{"compound": "Mg2Hf2VN5", "space_group": "C2/m, #12", "method": "r2SCAN", "bulk modulus [GPa]": 210}